Relaxed structures from a DFT study of N on As's site at the Ga core of the 30° Shockley partial in GaAs (F-43m)

They can include metastable forms and reference structures, such as a clean host or a free molecule. Learned potentials proposed many of the starting structures, and made any amorphous part.

The defect in the dipole's cell (As287Ga288N, charge -2), relaxed in r2SCAN:
576
Lattice="21.4436 -19.6645 0.9696 20.3312 19.6645 -0.8532 0 0 16.0337" pbc="T T T"
As 12.493 9.425 -0.361
Ga 28.734 10.25 -0.29
As 17.19 6.14 -0.182
Ga 26.462 6.952 -0.202
As 19.49 9.401 -0.162
As 26.435 9.403 -0.208
Ga 21.809 10.216 -0.155
Ga 14.817 10.259 -0.247
As 14.833 12.735 -0.235
Ga 24.131 13.495 -0.151
As 21.914 2.856 -0.067
Ga 17.244 3.682 -0.115
Ga 24.218 3.677 -0.093
As 24.155 6.13 -0.148
Ga 19.512 6.946 -0.148
As 21.816 12.67 -0.121
Ga 17.18 13.501 -0.139
As 24.166 15.946 -0.076
Ga 15.103 0.403 0.036
As 17.248 15.954 -0.05
Ga 19.577 16.784 -0.022
As 12.831 -0.424 0.12
Ga 22.031 0.403 0.05
Ga 26.866 -2.855 0.242
Ga 12.934 -2.873 0.261
As 29.293 -6.939 0.407
Ga 10.707 -6.165 0.434
As 10.669 -3.739 0.433
As 31.637 -3.591 0.403
Ga 31.616 -6.064 0.505
As 8.399 -6.98 0.593
Ga 6.144 -2.873 0.725
Ga 33.981 -2.787 0.87
As 6.254 -0.416 0.913
Ga 3.989 0.412 0.939
As 41.139 -0.414 1.084
As 34.121 -0.344 1.126
Ga 38.836 0.422 1.122
As 4.236 2.87 1.209
Ga 6.608 3.652 1.295
As 6.646 6.124 1.384
Ga 34.487 3.701 1.452
As 34.531 6.156 1.514
Ga 8.988 6.922 1.559
Ga 11.325 10.257 1.622
As 11.411 2.794 1.701
As 32.181 2.982 1.675
As 13.682 6.134 1.724
Ga 29.917 6.995 1.663
As 29.896 9.437 1.687
As 9.426 -0.556 1.794
Ga 13.715 3.667 1.802
Ga 27.685 3.682 1.85
As 27.627 6.138 1.791
Ga 16.004 6.962 1.801
As 15.99 9.427 1.774
As 22.964 9.395 1.846
Ga 18.321 10.224 1.836
Ga 25.276 10.215 1.807
As 25.27 12.662 1.839
As 18.426 2.863 1.912
As 25.387 2.858 1.913
Ga 20.739 3.673 1.923
As 20.679 6.127 1.865
Ga 22.992 6.942 1.857
As 18.336 12.681 1.869
Ga 20.661 13.498 1.889
As 23.232 -0.418 2.05
As 30.027 -0.418 1.97
Ga 25.534 0.405 2.011
As 20.714 15.954 1.973
Ga 23.038 16.784 1.952
As 16.244 -0.408 2.085
Ga 11.601 0.346 2.112
Ga 18.547 0.409 2.058
As 18.706 -16.789 2.192
Ga 21.03 -15.966 2.171
As 21.045 -3.685 2.189
Ga 16.383 -2.86 2.204
Ga 23.357 -2.871 2.194
As 21.102 -13.509 2.251
Ga 16.495 -12.679 2.299
Ga 23.427 -12.691 2.267
As 16.503 -10.227 2.325
As 23.45 -10.233 2.293
Ga 18.811 -9.409 2.287
Ga 25.777 -9.423 2.34
As 18.791 -6.955 2.268
As 25.768 -6.964 2.311
Ga 14.144 -6.134 2.336
Ga 21.102 -6.139 2.257
As 14.089 -3.684 2.279
As 28.05 -3.683 2.291
Ga 30.37 -2.828 2.33
Ga 32.165 0.632 2.343
Ga 11.869 -9.398 2.446
Ga 28.091 -6.139 2.384
As 30.449 -10.261 2.49
As 11.841 -6.95 2.452
As 32.788 -6.931 2.542
Ga 9.528 -2.854 2.456
Ga 7.244 -6.179 2.622
As 7.258 -3.746 2.691
Ga 35.125 -6.134 2.753
As 35.176 -3.678 2.844
Ga 37.534 -2.889 2.931
As 2.834 -0.414 2.947
Ga 0.535 0.416 3.007
Ga 7.554 0.377 2.952
As 37.752 -0.437 3.129
Ga 35.477 0.381 3.154
As 7.776 2.83 3.324
As 35.607 2.855 3.433
Ga 33.385 6.983 3.537
Ga 10.149 3.584 3.617
As 10.16 6.075 3.604
Ga 31.083 3.847 3.688
As 31.054 6.26 3.675
Ga 12.485 6.934 3.703
As 12.491 9.413 3.655
Ga 28.746 10.224 3.719
As 14.921 2.853 3.846
As 28.841 2.862 3.845
As 17.181 6.141 3.826
Ga 26.47 6.952 3.803
As 19.485 9.401 3.844
As 26.437 9.402 3.799
Ga 14.82 10.233 3.776
As 14.84 12.696 3.803
As 21.919 2.855 3.936
Ga 17.239 3.68 3.896
Ga 24.222 3.671 3.912
As 24.163 6.126 3.857
Ga 19.506 6.945 3.86
Ga 21.805 10.218 3.852
As 21.812 12.674 3.885
Ga 17.175 13.495 3.878
Ga 24.13 13.495 3.859
As 24.17 15.95 3.938
Ga 22.061 0.402 4.041
Ga 28.913 0.383 3.996
As 17.229 15.951 3.968
Ga 19.561 16.779 3.991
As 19.762 -0.414 4.053
As 26.632 -0.423 4.066
Ga 15.049 0.401 4.085
As 22.177 -16.787 4.169
Ga 17.569 -15.966 4.219
Ga 24.518 -15.967 4.183
As 17.572 -3.687 4.202
As 24.534 -3.695 4.223
Ga 19.873 -2.867 4.18
As 12.741 -0.432 4.187
As 17.638 -13.508 4.289
As 24.586 -13.507 4.273
Ga 19.95 -12.688 4.262
Ga 26.924 -12.699 4.342
As 19.968 -10.231 4.288
Ga 15.348 -9.41 4.338
Ga 22.285 -9.415 4.292
As 15.324 -6.962 4.321
As 22.269 -6.959 4.271
Ga 17.627 -6.139 4.269
Ga 24.589 -6.149 4.3
Ga 12.928 -2.877 4.295
Ga 26.851 -2.868 4.26
As 13.048 -10.239 4.41
As 26.951 -10.232 4.36
As 29.296 -6.935 4.415
As 31.653 -3.583 4.41
Ga 29.285 -9.411 4.466
Ga 10.681 -6.131 4.48
Ga 31.625 -6.065 4.508
As 10.631 -3.671 4.493
As 8.394 -6.996 4.606
Ga 6.161 -2.9 4.736
Ga 32.254 0.64 4.835
Ga 34.03 -2.836 4.857
As 6.323 -0.436 4.917
Ga 4.024 0.414 4.97
As 41.143 -0.42 5.116
As 34.383 -0.422 5.235
Ga 38.857 0.419 5.182
As 4.232 2.874 5.22
Ga 6.591 3.681 5.301
As 6.64 6.143 5.394
Ga 34.505 3.742 5.468
As 34.538 6.181 5.525
As 32.225 2.961 5.631
Ga 8.985 6.928 5.57
Ga 11.323 10.262 5.631
As 11.376 2.78 5.72
As 13.671 6.117 5.739
Ga 29.915 6.996 5.716
As 29.899 9.432 5.716
Ga 13.711 3.644 5.817
Ga 27.674 3.686 5.833
As 27.623 6.139 5.802
Ga 15.998 6.949 5.819
As 15.986 9.415 5.799
Ga 18.318 10.215 5.847
Ga 25.274 10.204 5.816
As 18.439 2.863 5.915
As 25.38 2.856 5.925
Ga 20.749 3.673 5.93
As 20.682 6.127 5.869
Ga 22.996 6.939 5.861
As 22.963 9.391 5.851
As 18.335 12.672 5.88
As 25.262 12.651 5.851
Ga 20.658 13.493 5.9
As 30.251 -0.348 5.961
Ga 18.601 0.409 6.042
As 20.707 15.949 5.979
Ga 23.027 16.782 5.961
As 16.315 -0.421 6.054
As 23.206 -0.422 6.076
Ga 25.496 0.402 6.059
As 18.706 -16.785 6.214
Ga 21.029 -15.962 6.187
As 21.045 -3.687 6.199
Ga 16.412 -2.875 6.202
Ga 23.356 -2.874 6.207
As 21.102 -13.504 6.261
Ga 16.506 -12.671 6.309
Ga 23.427 -12.685 6.277
As 16.507 -10.222 6.334
As 23.452 -10.226 6.302
Ga 18.815 -9.407 6.296
As 18.792 -6.955 6.276
As 25.777 -6.952 6.321
Ga 14.166 -6.165 6.335
Ga 21.102 -6.14 6.267
As 14.125 -3.716 6.27
As 28.076 -3.659 6.297
Ga 30.4 -2.781 6.332
Ga 11.614 0.363 6.254
Ga 11.89 -9.459 6.432
Ga 25.78 -9.414 6.353
As 11.875 -7.021 6.421
Ga 28.105 -6.122 6.392
As 30.448 -10.256 6.5
As 32.784 -6.925 6.554
Ga 7.239 -6.21 6.637
Ga 9.533 -3.003 6.614
As 7.23 -3.773 6.725
Ga 35.124 -6.137 6.778
As 35.166 -3.681 6.881
As 2.816 -0.414 6.948
Ga 37.519 -2.881 6.955
Ga 0.528 0.418 7.018
Ga 7.335 0.411 7.012
As 37.701 -0.423 7.184
As 9.518 -0.621 7.283
Ga 35.422 0.437 7.326
As 7.752 2.842 7.325
As 35.591 2.894 7.474
Ga 10.148 3.589 7.648
As 10.153 6.08 7.616
Ga 33.389 6.959 7.564
Ga 31.095 3.702 7.684
As 31.082 6.155 7.684
Ga 12.483 6.938 7.715
As 12.489 9.42 7.665
Ga 28.735 10.219 7.736
As 28.815 2.885 7.848
As 17.192 6.14 7.835
Ga 26.464 6.94 7.817
As 26.433 9.389 7.81
Ga 14.817 10.246 7.796
As 14.835 12.719 7.835
Ga 29.022 0.447 7.937
As 14.947 2.851 7.852
As 21.921 2.854 7.948
Ga 17.257 3.683 7.899
Ga 24.225 3.672 7.926
As 24.157 6.125 7.868
Ga 19.514 6.945 7.867
As 19.488 9.399 7.853
Ga 21.806 10.212 7.86
As 21.808 12.665 7.894
Ga 17.178 13.494 7.887
Ga 24.122 13.484 7.87
As 24.142 15.935 7.947
As 26.72 -0.408 8.05
As 17.241 15.947 7.971
Ga 19.566 16.781 8.002
As 12.964 -0.463 8.142
As 19.757 -0.414 8.074
Ga 15.21 0.406 8.058
Ga 22.053 0.401 8.068
As 22.175 -16.785 8.183
Ga 17.569 -15.961 8.243
Ga 24.515 -15.963 8.2
As 17.577 -3.692 8.215
As 24.548 -3.683 8.233
Ga 19.876 -2.867 8.191
As 17.637 -13.504 8.306
As 24.584 -13.503 8.282
Ga 19.95 -12.685 8.275
As 19.97 -10.227 8.299
Ga 22.288 -9.41 8.303
As 15.327 -6.974 8.335
As 22.275 -6.953 8.28
Ga 17.628 -6.145 8.281
Ga 24.597 -6.14 8.31
Ga 12.99 -2.926 8.289
Ga 26.869 -2.857 8.266
Ga 26.923 -12.699 8.362
As 13.046 -10.26 8.43
As 26.952 -10.231 8.374
Ga 15.347 -9.424 8.351
As 29.295 -6.93 8.427
As 31.638 -3.571 8.43
Ga 29.284 -9.406 8.477
Ga 10.74 -6.307 8.467
Ga 31.62 -6.051 8.519
As 10.758 -3.901 8.481
As 8.4 -7.012 8.618
Ga 6.114 -2.897 8.756
Ga 34 -2.81 8.888
As 6.149 -0.432 8.953
Ga 3.906 0.429 9.001
As 41.135 -0.418 9.135
Ga 38.84 0.416 9.204
As 4.221 2.878 9.237
As 34.228 -0.392 9.34
Ga 6.596 3.66 9.334
As 6.643 6.131 9.411
Ga 34.496 3.7 9.545
As 34.535 6.153 9.561
Ga 8.986 6.931 9.587
Ga 11.327 10.277 9.643
As 11.428 2.797 9.713
As 32.196 2.956 9.71
As 13.687 6.132 9.742
Ga 29.923 6.97 9.702
As 29.904 9.412 9.715
As 9.581 -0.635 9.843
Ga 13.74 3.667 9.819
As 27.627 6.131 9.814
Ga 16.011 6.954 9.824
As 15.995 9.416 9.805
Ga 25.277 10.21 9.823
As 18.44 2.863 9.926
As 25.39 2.855 9.937
Ga 20.749 3.676 9.938
Ga 27.686 3.678 9.879
As 20.683 6.129 9.879
Ga 22.996 6.943 9.872
As 22.966 9.394 9.86
Ga 18.324 10.217 9.856
As 18.338 12.671 9.889
As 25.272 12.658 9.855
Ga 20.659 13.488 9.909
As 30.076 -0.387 10.009
As 20.702 15.941 9.99
Ga 23.017 16.776 9.977
As 16.328 -0.42 10.093
As 23.245 -0.416 10.081
Ga 11.78 0.372 10.097
Ga 18.606 0.411 10.07
Ga 25.554 0.403 10.054
As 18.704 -16.79 10.232
Ga 21.027 -15.962 10.203
As 21.05 -3.683 10.209
Ga 16.424 -2.874 10.216
Ga 23.362 -2.869 10.216
As 21.1 -13.504 10.273
Ga 16.499 -12.681 10.331
Ga 23.426 -12.685 10.29
As 23.452 -10.226 10.313
Ga 18.812 -9.409 10.308
As 18.793 -6.956 10.289
As 25.776 -6.953 10.333
Ga 14.172 -6.169 10.348
Ga 21.104 -6.138 10.276
As 14.141 -3.719 10.295
As 28.068 -3.665 10.313
As 16.504 -10.23 10.35
Ga 25.78 -9.413 10.366
Ga 28.101 -6.121 10.405
Ga 9.586 -3.031 10.443
Ga 30.393 -2.797 10.376
Ga 32.241 0.607 10.385
As 30.452 -10.248 10.509
Ga 11.893 -9.472 10.458
As 11.89 -7.045 10.466
As 32.794 -6.9 10.562
Ga 7.248 -6.187 10.641
As 7.259 -3.748 10.71
Ga 35.119 -6.078 10.812
As 35.164 -3.591 10.928
Ga 7.486 0.347 10.92
Ga 37.542 -2.888 10.955
As 2.774 -0.424 10.98
Ga 0.508 0.421 11.04
As 37.697 -0.438 11.222
As 7.81 2.793 11.324
Ga 35.367 0.272 11.52
As 35.581 2.798 11.533
As 10.166 6.068 11.617
Ga 33.38 6.992 11.572
Ga 10.186 3.571 11.658
Ga 31.108 3.792 11.741
As 31.067 6.218 11.712
Ga 12.489 6.937 11.72
As 12.493 9.419 11.668
Ga 28.743 10.226 11.734
As 17.192 6.139 11.844
Ga 26.467 6.952 11.822
As 26.437 9.401 11.816
Ga 14.82 10.239 11.797
As 14.845 12.709 11.825
As 14.942 2.857 11.862
As 28.847 2.864 11.877
Ga 17.253 3.682 11.909
Ga 24.221 3.674 11.932
As 24.161 6.128 11.875
Ga 19.513 6.945 11.876
As 19.491 9.4 11.862
Ga 21.809 10.215 11.869
As 21.816 12.668 11.902
Ga 17.185 13.493 11.899
Ga 24.13 13.492 11.875
As 24.169 15.942 11.945
As 21.919 2.857 11.955
As 17.237 15.941 11.987
Ga 19.566 16.769 12.013
As 12.863 -0.437 12.148
As 19.768 -0.412 12.087
As 26.687 -0.411 12.104
Ga 15.133 0.404 12.062
Ga 22.063 0.404 12.067
Ga 28.991 0.394 12.059
As 22.179 -16.784 12.194
Ga 24.52 -15.956 12.218
As 17.579 -3.686 12.232
As 24.54 -3.686 12.244
Ga 19.878 -2.865 12.202
Ga 17.552 -16 12.266
As 17.627 -13.53 12.32
As 24.59 -13.496 12.294
Ga 19.94 -12.697 12.286
As 19.963 -10.235 12.311
Ga 22.281 -9.414 12.312
As 22.269 -6.956 12.291
Ga 17.63 -6.138 12.293
Ga 24.591 -6.142 12.319
Ga 12.958 -2.894 12.279
Ga 26.859 -2.86 12.281
Ga 26.934 -12.696 12.377
As 26.967 -10.221 12.382
Ga 15.349 -9.411 12.363
As 15.329 -6.963 12.352
As 29.329 -6.891 12.432
As 31.74 -3.46 12.438
As 13.048 -10.24 12.452
Ga 29.302 -9.38 12.486
Ga 10.72 -6.206 12.458
Ga 31.667 -5.98 12.524
As 10.698 -3.778 12.465
As 8.405 -6.998 12.619
Ga 6.146 -2.869 12.752
Ga 34.12 -2.421 12.932
As 6.261 -0.419 12.923
Ga 32.562 0.501 12.869
Ga 3.991 0.407 12.963
N 34.375 -0.388 13.198
As 41.15 -0.432 13.151
Ga 38.872 0.397 13.214
As 4.241 2.865 13.236
Ga 6.623 3.619 13.334
As 6.656 6.105 13.409
Ga 34.502 3.802 13.512
As 34.533 6.224 13.562
Ga 8.993 6.924 13.585
Ga 11.328 10.275 13.642
As 9.438 -0.579 13.707
As 11.42 2.784 13.731
As 32.279 2.875 13.666
As 13.685 6.13 13.75
Ga 29.912 7.003 13.727
As 29.896 9.44 13.73
Ga 13.724 3.662 13.829
As 27.621 6.144 13.821
Ga 16.008 6.954 13.831
As 15.997 9.416 13.808
Ga 25.278 10.216 13.831
As 18.436 2.864 13.936
As 25.377 2.859 13.943
Ga 20.745 3.675 13.948
Ga 27.671 3.69 13.858
As 20.683 6.129 13.888
Ga 22.996 6.944 13.879
As 22.967 9.396 13.869
Ga 18.326 10.216 13.864
As 18.345 12.67 13.897
As 25.274 12.663 13.863
Ga 20.666 13.49 13.917
As 30.386 -0.335 14.005
As 20.718 15.942 13.996
Ga 23.037 16.779 13.974
As 16.294 -0.412 14.089
As 23.204 -0.419 14.097
Ga 11.609 0.329 14.127
Ga 18.583 0.411 14.07
Ga 25.496 0.404 14.073
As 18.723 -16.805 14.238
Ga 21.035 -15.959 14.209
As 21.042 -3.683 14.224
Ga 16.4 -2.865 14.223
Ga 23.353 -2.87 14.226
As 21.102 -13.504 14.281
Ga 16.508 -12.661 14.334
Ga 23.427 -12.682 14.297
As 23.454 -10.223 14.319
Ga 18.813 -9.402 14.318
As 18.79 -6.95 14.302
As 25.784 -6.948 14.337
Ga 21.1 -6.136 14.288
As 14.111 -3.694 14.296
As 28.084 -3.653 14.313
Ga 30.405 -2.77 14.346
As 16.506 -10.213 14.361
Ga 25.784 -9.409 14.369
Ga 14.157 -6.143 14.355
Ga 28.112 -6.114 14.406
As 30.454 -10.253 14.512
Ga 11.88 -9.43 14.465
As 11.866 -6.993 14.46
Ga 9.544 -2.865 14.472
As 32.785 -6.903 14.563
Ga 7.248 -6.17 14.645
As 7.26 -3.737 14.717
Ga 35.103 -6.063 14.753
As 35.164 -3.568 14.875
Ga 35.212 0.299 14.947
Ga 37.54 -2.865 14.967
As 2.829 -0.421 14.959
Ga 7.605 0.322 15.011
Ga 0.556 0.416 15.03
As 37.595 -0.412 15.141
As 7.806 2.796 15.357
As 35.567 2.794 15.43
As 10.167 6.079 15.625
Ga 33.369 7.003 15.588
Ga 10.17 3.585 15.656
Ga 31.105 3.698 15.674
As 31.078 6.159 15.686
Ga 12.489 6.944 15.724
Ga 29.037 0.437 15.928
As 14.933 2.857 15.87
As 28.822 2.882 15.858
As 19.73 -0.411 16.102
As 26.724 -0.406 16.05
As 22.191 -16.787 16.194
Ga 17.538 -15.998 16.239
Ga 24.529 -15.964 16.212
As 17.558 -3.68 16.241
As 24.546 -3.684 16.247
Ga 19.861 -2.864 16.212
As 17.626 -13.529 16.318
As 24.59 -13.505 16.296
Ga 19.94 -12.697 16.291
As 19.967 -10.236 16.316
Ga 22.284 -9.415 16.319
As 22.274 -6.957 16.296
Ga 17.617 -6.133 16.303
Ga 24.596 -6.141 16.323
Ga 26.933 -12.711 16.368
As 26.955 -10.241 16.383
Ga 15.338 -9.402 16.373
As 15.311 -6.952 16.361
As 13.03 -10.216 16.464
Ga 29.285 -9.413 16.491
